Computed values

| Compound | Symmetry | Case | Method | Remark | Result |
|---|---|---|---|---|---|
| intermetallic SrCaSn | Pnma | at 300 K | r2SCAN meta-GGA | - | κ_L along a 1.9 W/m·K; lattice thermal conductivity κ_l in the b direction 2.2 W/m·K; κ_L along c 2.0 W/m·K |
| MgMnInO4 | P4122 | at 300 K | r2SCAN+U | - | lattice heat conductivity 12 W/m·K; monoisotopic lattice thermal conductivity 12 W/m·K; lattice thermal conductivity at a crystallite size of 100 nm 5.2 W/m·K; thermal diffusivity α (lattice only) 4.4 mm²/s; C_V/V 2.70 MJ/(m³ K); mode-heat-capacity-weighted average anharmonic linewidth as a percentage of frequency 1.6 |
| wurtzite-stannite copper zinc germanium sulfide | - | at 600 K | r2SCAN meta-GGA | - | κ_L along a 3.9 W/m·K; lattice thermal conductivity κ_l in the b direction 3.4 W/m·K; κ_L along c 4.0 W/m·K |
| Ca2Ge7O16 | P-4b2 | at 300 K | r2SCAN meta-GGA | - | κ_L along a 1.8 W/m·K; lattice thermal conductivity κ_l in the b direction 1.8 W/m·K; κ_L along c 4.3 W/m·K |
| cubic ZnIn2S4 | Fd-3m | at 600 K | r2SCAN meta-GGA | - | lattice heat conductivity 3.0 W/m·K; monoisotopic lattice thermal conductivity 3.0 W/m·K; lattice thermal conductivity at a crystallite size of 100 nm 1.9 W/m·K; thermal diffusivity α (lattice only) 1.6 mm²/s; C_V/V 1.88 MJ/(m³ K); mode-heat-capacity-weighted average anharmonic linewidth as a percentage of frequency 5.7 |
| calcium palladium oxide (Ca2Pd3O8) | C2/m | at 300 K | r2SCAN meta-GGA | - | lattice heat conductivity 18 W/m·K; monoisotopic lattice thermal conductivity 18 W/m·K; lattice thermal conductivity at a crystallite size of 100 nm 9.7 W/m·K; thermal diffusivity α (lattice only) 7.4 mm²/s; C_V/V 2.44 MJ/(m³ K); mode-heat-capacity-weighted average anharmonic linewidth as a percentage of frequency 0.68 |
| indium phosphate | I41/amd | at 600 K | r2SCAN meta-GGA | - | κ_L along a 3.6 W/m·K; lattice thermal conductivity κ_l in the b direction 3.6 W/m·K; κ_L along c 5.0 W/m·K |
| barium hexatitanate | P-1 | at 300 K | r2SCAN meta-GGA | - | lattice heat conductivity 2.3 W/m·K; monoisotopic lattice thermal conductivity 2.3 W/m·K; lattice thermal conductivity at a crystallite size of 100 nm 2.0 W/m·K; thermal diffusivity α (lattice only) 0.87 mm²/s; C_V/V 2.70 MJ/(m³ K); mode-heat-capacity-weighted average anharmonic linewidth as a percentage of frequency 3.7 |
| rubidium sodium aluminum arsenide (Rb2NaAlAs2) | Ibam | at 300 K | r2SCAN+rVV10 | - | lattice heat conductivity 2.1 W/m·K; monoisotopic lattice thermal conductivity 2.1 W/m·K; lattice thermal conductivity at a crystallite size of 100 nm 1.5 W/m·K; thermal diffusivity α (lattice only) 1.5 mm²/s; C_V/V 1.39 MJ/(m³ K); mode-heat-capacity-weighted average anharmonic linewidth as a percentage of frequency 1.8 |
| ordered Mg0.125Zn0.875O | Cm | at 600 K | r2SCAN meta-GGA | - | lattice heat conductivity 12 W/m·K; monoisotopic lattice thermal conductivity 12 W/m·K; lattice thermal conductivity at a crystallite size of 100 nm 7.0 W/m·K; thermal diffusivity α (lattice only) 3.5 mm²/s; C_V/V 3.29 MJ/(m³ K); mode-heat-capacity-weighted average anharmonic linewidth as a percentage of frequency 2.2 |
| KLuO2 | R-3m | at 600 K | r2SCAN meta-GGA | - | lattice heat conductivity 4.5 W/m·K; monoisotopic lattice thermal conductivity 4.6 W/m·K; lattice thermal conductivity at a crystallite size of 100 nm 3.7 W/m·K; thermal diffusivity α (lattice only) 1.7 mm²/s; C_V/V 2.61 MJ/(m³ K); mode-heat-capacity-weighted average anharmonic linewidth as a percentage of frequency 4.5 |
| HoAsS | Pnma | at 300 K | r2SCAN meta-GGA | metallic, and in good metals electrons carry most of the heat; the lattice part leaves out scattering by electrons, so may be too high | κ_L along a 4.2 W/m·K; lattice thermal conductivity κ_l in the b direction 12 W/m·K; κ_L along c 11 W/m·K |